gaseous TaCl3(OiPr)2⁺ (doublet, cation of: trichlorodiisopropoxotantalum) was studied in ωB97X-D3(BJ), where its smallest Cl-Ta-O angle equals 92 degrees, its largest Cl-Ta-O angle equals 141 degrees and its O-Ta-O angle equals 107 degrees.

Within r2SCAN, Pt diffusion via vacancies in NiSi₂ (Fm3̄m) (on Si's site, paired with a vacancy of Si) (remark: this method missed its lab check; a lower, disordered structure isn't counted; may not be converged with the cell's size; an upper bound) is found to have an activation energy of diffusion at a fixed vacancy concentration of 2.16 eV.

Ir diffusion via vacancies in Ti₂AlN (P6₃/mmc) (on Al's site, paired with a vacancy of Al) was studied in r2SCAN (remark: not checked against measurements), where its solute-vacancy binding energy (positive if they attract) equals 0.10 eV.

A Ca_Ga-P_N pair in GaN (charge 0, C3v symmetry, local vibrational mode: the 2nd highest of 2, mainly a stretch of Ca-P, in a phonon gap) was studied in r2SCAN (remark: its lab check passed, but had no case like this), where its isotope shift of the harmonic wavenumber (⁴⁴Ca in place of ⁴⁰Ca at a Ca 2.59 Å from the defect's P) equals -3.9 cm-1.

the dissociation of adsorbed Al(C₂H₅)₃ into adsorbed Al(C₂H₅)₂ and C₂H₅ on Al-terminated Al₃Ta(110) with 17.9 preadsorbed Ta atoms per nm² (1.4 nm² cell) was studied in harmonic transition-state theory on rev-vdW-DF2 (remark: this method missed its lab check on clean surfaces' barriers; no saddle, as the path falls straight to the products; may be too fast, as any rise to the separated fragments isn't counted), where its log10 of the reaction probability per collision from the gas (300 °C) equals 0.0.

The reaction O-H* + SiMe2Cl2 → O-SiMe2Cl* + HCl (first ligand exchange) on α-cristobalite SiO2(101) with 4.9 single silanols per nm² (1.63 nm² cell) was studied in transition-state theory on HSE06-D3(BJ)//r²SCAN+rVV10 with a ωB97M-V cluster correction (remark: r2SCAN+rVV10 missed its lab check on barriers), where its log10 of the rate of crossing the barrier in s⁻¹ (from the gas at 1 Torr, per free site, 100 °C) equals -4.7, its log10 of the rate of crossing the barrier in s⁻¹ (from the gas at 1 Torr, per free site, 200 °C) equals -3.6, its log10 of the rate of crossing the barrier in s⁻¹ (from the gas at 1 Torr, per free site, 300 °C) equals -2.9, its log10 of the rate of crossing the barrier in s⁻¹ (from the gas at 1 Torr, per free site, 400 °C) equals -2.4, its log10 of the rate constant of crossing the barrier in s⁻¹ (from the adsorbed state, 100 °C) equals -0.1 and its log10 of the rate constant of crossing the barrier in s⁻¹ (from the adsorbed state, 200 °C) equals 2.5.

a near-interface Si vacancy in SiO₂/Si(111) (4.9 Å into the Si from interface 1, at a site bonded to 4 Si) was studied in HSE06 (remark: one site in one model; shallow levels aren't counted; a nearby site is lower; a lower state of another sort isn't counted), where its stable charge with the Fermi level at the VBM of Si equals 0.00 e and its stable charge with the Fermi level at the CBM of Si equals -1 e.

A gain peak (mostly the O-H stretch of OH bonded to Si) in the infrared difference spectrum (after less before, reacting groups only, field normal to the surface, 20 cm-1 line width) of the step H2O(g) → OH* + H* (at the two atoms of one dimer (bare Si and bare Ge)) on Si(001)-2×1 with adsorbed H on all spectator sites (2.4 nm² cell) was studied in r²SCAN+rVV10 (remark: not checked against measurements; the product may have lower forms), where its infrared intensity gained (per cell, as that of one line of the same height) equals 7.3 km/mol.

decomposition of SiH₂Cl₂* to SiH₂Cl* + Cl* on Ru/Si-terminated RuSi(110) in the CsCl structure type, preloaded with 14.4 Si/nm² (0.97 nm² cell) was studied in harmonic transition-state theory on RPBE//rev-vdW-DF2 (remark: the surface itself rearranges), where its log10 of the backward rate constant in s⁻¹ (300 °C, per site at unit coverages) equals -2.4.

gaseous InMe3(OMe2) (name: (dimethyl ether)trimethylindium) was studied in binary-encounter-Bethe (BEB) theory on G0W0 levels//ωB97X-D3(BJ) (remark: this method missed its lab check), where its peak total electron-impact ionization cross section equals 22.9 Å².

the decomposition of surface-bound H₂O to surface-bound OH and H on Ru(0001) with 11.8 coadsorbed F atoms per nm² (1.02 nm² cell) was studied in harmonic transition-state theory on optB88-vdW//rev-vdW-DF2 (remark: the same calculation in rev-vdW-DF2 missed its lab check on clean surfaces' barriers; the barrier may be too high, as the path starts above the reactants' lowest state), where its log10 of the forward rate constant in s⁻¹ (200 °C) equals -10.4, its log10 of the forward rate constant in s⁻¹ (300 °C) equals -6.3, its log10 of the forward rate constant in s⁻¹ (400 °C) equals -3.3, its log10 of the backward rate constant in s⁻¹ (300 °C, per site at unit coverages) equals 7.4 and its log10 of the reaction probability per collision from the gas (300 °C, if the layer doesn't block it) equals -10.6.

Within r²SCAN+rVV10 on rescaled r²SCAN geometries, the Heᵢ defect in HfN (Fm3̄m) (under 1 bar of He, if no compound forms) (remark: not checked against measurements) is found to have a log10 of the solubility in He atoms per host atom (100 °C) of -66.2, a log10 of the solubility in He atoms per host atom (400 °C) of -39.6 and a log10 of the solubility in He atoms per host atom (800 °C) of -27.3.

gas-phase abstraction from Al(CH₃)₃ by CF₃ to form Al(CH₂)(CH₃)₂ and CHF₃ was studied in r²SCAN-D4//ωB97X-D3(BJ) (remark: the same calculation in ωB97M-V missed its lab check on activation energies), where its activation enthalpy at 298 K (from separated reactants, doublet path) equals 12.8 kJ/mol.

Within r²SCAN on HSE06 geometries, As on Si's site next to F on C's site in 4H-SiC (P63mc) (4H polytype, charge +1, spin 1/2, on the hexagonal site of Si and the quasi-cubic site of C, about C1 symmetry, nucleus: C with 3 Si at 1.87 to 1.89 Å and 1 As at 2.00 Å, 4.96 Å from the atom with the most spin) is found to have a net spin on the atom (in its Voronoi cell) of 0.056 electrons.

oxidation of the Si-Si bond of cluster-model SiGe, Si(OH)₃-Si(SiH₃)(GeH₃)₂, by peracetic acid (PAA) in water (3 further explicit waters, etchant at 1 mol/L, multistep oxidation) was studied in r²SCAN-D4/SMD//B3LYP-D4 (remark: this method missed its lab check), where its Gibbs energy barrier at 25 °C (largest rise from the reactants or any minimum reached first) equals 65.2 kJ/mol and its log10 of the Eyring rate per bond in s⁻¹ (25 °C, 1 mol/L of etchant) equals 1.4.

Within HSE06, tetragonal (P42/nmc) ZrO2 with Y on 6.25% of the cation sites and H on 3.12% of the anion sites (stress-free, one quasi-random Zr30Y2O62H2 cell) (remark: the same calculation in r2SCAN+rVV10 missed its lab check) is found to have a mean static permittivity (at fixed strain) of 48.5, a lowest principal static permittivity (at fixed strain) of 19.5, a middle principal static permittivity (at fixed strain) of 60.1 and a highest principal static permittivity (at fixed strain) of 65.9.

A C_N-Ca_Al pair in AlN (charge -1, spin 1/2, about C3v symmetry, nucleus: Ca with 3 N at 2.19 to 2.20 Å and 1 C at 2.25 Å, part of the defect, 2.25 Å from the atom with the most spin) was studied in DD-PBE0 on HSE06 geometries, where its quadrupole coupling eQVzz/h of ⁴³Ca equals -4.01 MHz and its net spin on the atom (in its Voronoi cell) equals 0.085 electrons.

Within r²SCAN ΔSCF on HSE06 geometries, an Al atom (bonded to 4 O at 1.72 to 1.93 Å; 2.7 Å from the defect's centre; 5.1 Å into the amorphous Al2O3 from the other interface) at an O vacancy (charge +2; 4.2 Å into the amorphous Al2O3 from the interface) in a stack of amorphous HfO2 on amorphous Al2O3 (remark: atoms' shifts narrowly missed their lab check; one small model of the interface; includes a wider rearrangement of the stack; the frozen core made Al's shifts 12% off in test molecules) is found to have a core-level Al 2p binding-energy shift (relative to the mean line inside the amorphous Al2O3 without the defect) of 0.71 eV.

Within RPBE + harmonic transition-state theory on rescaled r²SCAN geometries and vibrations, Arᵢ diffusion in Ta₂N (P3̄1m) (in the slowest direction, along [001]) (remark: not checked against measurements; the lowest interstitial has a host atom off its site, which may take a high barrier to reach; in the undisturbed crystal it would dissolve less, bind to vacancies more strongly and perhaps move faster; the small cell strains the saddle, raising its energy; most of the impurity would be trapped at vacancies, so a measured diffusivity would be lower) is found to have a log10 of the diffusivity in m²/s (100 °C) of -22.9, a log10 of the diffusivity in m²/s (400 °C) of -15.8, a log10 of the diffusivity in m²/s (800 °C) of -12.5, an activation energy of diffusion (Arrhenius slope at 400 °C) of 1.18 eV and a log10 of the diffusion prefactor D0 in m²/s (400 °C) of -7.0.

a single Au adatom on monolayer h-BN under 1.5% of biaxial tension was studied in transition-state theory on rev-vdW-DF2 with r²SCAN+rVV10's prefactor (remark: the same calculation in r2SCAN+rVV10 missed its lab check on barriers; only a scale, as the barrier is under 3 kT), where its rate per path of hopping in the easiest direction (25 °C) equals 2.5e+11 s⁻¹, its rate per path of hopping in the easiest direction (100 °C) equals 3.5e+11 s⁻¹, its rate per path of hopping in the easiest direction (250 °C) equals 5e+11 s⁻¹ and its rate per path of hopping in the easiest direction (400 °C) equals 6.2e+11 s⁻¹.

Within RPBE, a lone Pb adatom on Ti-terminated TiN(111) with nothing else adsorbed (remark: the same calculation in r2SCAN+rVV10 missed its lab check on barriers; the program warned about an electronic state; the slab's magnetism may be an artefact) is found to have a hopping diffusion barrier in the easiest direction of 0.063 eV.

antipolar orthorhombic (Pbca) ZrO2 with Al on 12.5% of the cation sites and compensating vacancies on 3.12% of the O sites, with the dopants filling adjacent cation planes in turn, normal to the polar phase's a axis (stress-free, Zr28Al4O62 cell) was studied in HSE06 on r²SCAN+rVV10 geometries (remark: not checked against measurements; the polar phase is strongly distorted), where its highest filled level relative to the polar Pca21 phase's (aligned at the anions) equals 0.11 eV and its lowest empty level relative to the polar Pca21 phase's (aligned at the anions) equals -0.10 eV.

the ALD surface step Rh(CH₂CHCH₂)₃* + H* → Rh(CH₂CHCH₂)₂* + CH₃CHCH₂* on Rh(211) with 11.2 nm⁻² of preadsorbed H (1.78 nm² cell) was studied in r²SCAN+rVV10//rev-vdW-DF2 (remark: the same calculation in rev-vdW-DF2 missed its lab check on clean surfaces' barriers; a lower path, on which other bonds change too, may exist; the clean surface's value is doubtful; the barrier may be too low, as DFT didn't follow the whole path; the slab's lower magnetic state isn't used; the clean surface's cell may differ in width; it binds differently on the clean surface), where its energy of the transition state less that on the clean surface, both relative to the gas equals 1.35 eV.

A Zn atom (bonded to 4 O; 2.90 Å from the defect) at interstitial H (charge +1; as a hydroxyl; nearest metals Zn at 2.4 Å, In at 2.7 Å, In at 2.7 Å, Zn at 2.9 Å and Zn at 3.0 Å) in amorphous mixed oxide of indium, gallium and zinc in the atomic proportions 2:1:3 was studied in r2SCAN (remark: such values missed their lab check; a learned potential made the glass; the sign means little, as η is near 1), where its quadrupole coupling C_Q of ⁶⁷Zn equals 32.1 MHz and its field-gradient asymmetry η equals 0.91.

Within HSE06, an O atom (bonded to 1 Ga at 1.84 Å, 2 Zn at 1.95 to 2.05 Å and 1 In at 2.21 Å; 3.0 Å from the defect's centre; 4.1 Å into the amorphous InGaZn4O7 from the interface) at C on O's site with added H (charge 0; spin moment 1 μB; 1.4 Å into the amorphous InGaZn4O7 from the interface) in a stack of amorphous Al₂O₃/amorphous InGaZn₄O₇ heterostructure (remark: one small model of the interface; includes a wider rearrangement of the stack; atoms move off their sites) is found to have an intrinsic-atomic-orbital (IAO) charge of O (ground state) of -1.05 e.

Within rev-vdW-DF2, the reaction Ru(acac)2(CO)2* → Ru(acac)2(CO)* + CO* on Al-terminated RuAl(100) precovered with 22.3 Ru per nm² (1.61 nm² cell, acac: acetylacetonate) (remark: this method missed its lab check on clean surfaces' barriers; the program warned about an electronic state; the search may have missed a lower arrangement of the layer; the clean surface was searched harder than the layer; it binds differently on the clean surface) is found to have an energy of the transition state less that on the clean surface, both relative to the gas of -1.75 eV.

An ordered monolayer of the alkyne C10H18 (R-C≡CH → RCC* + ½ H2, R = octyl) on Ni(111) (clean surface) (4.81 molecules per nm², 1 per cell) was studied in rev-vdW-DF2 (remark: this kind of calculation missed its lab check; such changes were mostly too negative), where its change in work function on coating equals -1.51 eV.

the tetragonal polymorph of Hf₀.₅Zr₀.₅O₂ (P42/nmc) with cerium replacing 12.5% of the host cations (clamped to the polar phase's (111) plane at -2% biaxial strain, in its own lowest orientation, one quasi-random Hf14Zr14Ce4O64 cell) was studied in r2SCAN (remark: the same calculation in r2SCAN+rVV10 missed its lab check; the tetragonal cell is distorted, and is tetragonal only on average), where its energy relative to the polar Pca21 film equals 9.2 meV per formula unit.

The V_Se defect in ZnSe (net spin 0 μB at charge +2 and 1 μB at charge +1) was studied in r2SCAN (remark: one charge is never the lowest (negative U); one vibration describes it poorly; such values missed their lab check), where its Huang Rhys factor (charge +2, from the geometry of charge +1) equals 91, its effective phonon energy (charge +2, along the +2/+1 configuration coordinate) equals 11 meV, its effective phonon energy (charge +1, along the +2/+1 configuration coordinate) equals 11 meV and its emission width at 0 K (hole capture at charge +1) equals 0.26 eV.

Within ωB97M-V/C-PCM//B3LYP-D4, the reaction in water of the OH⁻ anion with the silicon nitride model compound Si(OH)₃-NHSiH₃ to break the Si–N bond (2 further explicit waters, etchant at 1 mol/L, an alternative to the lowest path found, associative path) (remark: this method missed its lab check; ωB97M-V's Si-N barriers are far below those from measured etch rates) is found to have a Gibbs energy barrier at 25 °C (largest rise from the reactants or any minimum reached first) of 60.8 kJ/mol.

Within PBEsol on HSE06 geometries, an O vacancy (charge +2; 4.4 Å into the amorphous Al2O3 from the interface; nearest its centre are Al at 2.1 Å, Al at 2.2 Å and Al at 2.2 Å) in a stack of amorphous Al₂O₃ film on a β-Ga₂O₃(2̄01) substrate (remark: atoms' shifts narrowly missed their lab check; one small model of the interface; the glass has partly ordered) is found to have an initial-state O 1s binding-energy shift caused by the defect (one atom 3.4 Å from the defect's centre, the lower in value of 2 sorts there) of 0.59 eV, an initial-state O 1s binding-energy shift caused by the defect (one atom 3.4 Å from the defect's centre, the higher in value of 2 sorts there) of 0.65 eV, an initial-state Al 2p binding-energy shift caused by the defect (one atom 3.6 Å from the defect's centre, the lower in value of 2 sorts there) of 0.48 eV, an initial-state Al 2p binding-energy shift caused by the defect (one atom 3.6 Å from the defect's centre, the higher in value of 2 sorts there) of 0.66 eV and an initial-state O 1s binding-energy shift caused by the defect (one atom 3.8 Å from the defect's centre) of 0.54 eV.

Within HSE06, the Ti_Al defect in AlAs (in its lowest form at each charge) (remark: not checked against measurements) is found to have a change in formation energy at a hydrostatic volume change of -1.5% (charge -1, Fermi level at the valence band top) of 66 meV, a change in formation energy at a hydrostatic volume change of +1.5% (charge -1, Fermi level at the valence band top) of -67 meV, a change in formation energy at -2% biaxial strain in the (001) plane in the most favourable orientation (charge -1, Fermi level at the valence band top) of 4 meV, a change in formation energy at +2% biaxial strain in the (001) plane in the most favourable orientation (charge -1, Fermi level at the valence band top) of -233 meV, a change in formation energy at -1% strain under uniaxial stress along [110] in the most favourable orientation (charge -1, Fermi level at the valence band top) of -41 meV and a change in formation energy at +1% strain under uniaxial stress along [110] in the most favourable orientation (charge -1, Fermi level at the valence band top) of -56 meV.